At the CCSD(T)//PBE0-D3(BJ) level, the gas-phase reaction C2H6 → C2H4 + H2 (remark: not checked against measurements) shows a reaction enthalpy at 298 K of 136.9 kJ/mol.
At the HSE06 level, interstitial S in HfO2 (space group Pca21) (in the lowest form on its migration path) (remark: a rival form or path lies close; not checked against measurements) shows a relaxation volume (charge +2, Fermi level at the valence band top) of 14.5 Å³ and a relaxation volume (charge +2, Fermi level at the conduction band bottom) of 17.3 Å³.
According to PBEsol ΔSCF on r2SCAN+rVV10 geometries, a C atom (in C2H5; bonded to 3 H and C) of reacted ZnEt2 (split into C2H5Zn (on Ge) and C2H5 (on Ge)) on clean (100) surface of germanium with p(2×2) ordering of buckled dimers (surface coverage 0.78 nm⁻²) (remark: not checked against measurements; other products may be lower) has a core-level C 1s binding-energy shift (relative to C bonded to 3 H and C in gaseous ZnEt2) of -1.02 eV.
According to r²SCAN, the 11 O atoms (those within 4 Å of the defect) at an O vacancy (charge 0; the missing O was bonded to 1 In and 3 Ga; nearest metals In at 1.5 Å, Ga at 1.6 Å, Ga at 2.7 Å, Ga at 2.7 Å and Ga at 3.1 Å) in In-Ga-O in the amorphous phase (In:Ga at. ratio 1:1) (remark: not checked against measurements; a learned potential made the glass; includes a lasting rearrangement of the glass) has a mean initial-state O 1s binding-energy shift (relative to the same atoms without the defect) of 0.03 eV.
At the r²SCAN level, an O atom (bonded to 1 In, 1 Ga and 1 Zn; 3.74 Å from the defect) at an O vacancy (charge +2; the missing O was bonded to 2 In and 1 Zn; nearest metals Zn at 2.0 Å, In at 2.0 Å, In at 2.6 Å, Ga at 3.1 Å and Ga at 3.2 Å) in InGaZnO4 quenched into the amorphous state at 270 K ps⁻¹ (remark: not checked against measurements; a learned potential made the glass; without the cell's charged background, about 0.2 eV higher per unit of positive charge; with the core hole its sign may differ) shows an initial-state O 1s binding-energy shift (relative to its element's mean in the defect-free film) of -0.17 eV and an initial-state O 1s binding-energy shift (relative to the same atom without the defect) of 0.08 eV.
According to HISS, an N vacancy near the interface of SiO2 on Si3N4 (z = 4.6 Å into a-Si3N4 (z = 0 at interface 1), bonding neighbors: 3 Si) (remark: one site in one model; the same calculation in HSE06 missed its lab check) has a transition level above valence band of amorphous Si3N4 (0/-1) of 3.66 eV.
At the RPBE//r2SCAN+rVV10 level, the reaction Ni* + 2 Cl* + Hhfac(g) → Ni vacancy + NiCl(hfac)(g) + HCl(g) at a top Ni atom (originally bonded to 5 Cl) on NiCl2(10-14) facet (1.44 nm² supercell) (remark: r2SCAN+rVV10 missed its lab check on which materials etch) shows an overall reaction energy per atom removed of 1.42 eV.
According to r2SCAN+rVV10, layered hexagonal (held flat) AlN with Zn on 16.7% of the cation sites and Ta on 8.33% of the cation sites (stress-free, one quasi-random Al36Zn8Ta4N48 cell) (remark: not checked against measurements) has an energy relative to the wurtzite phase of 203.4 meV per formula unit.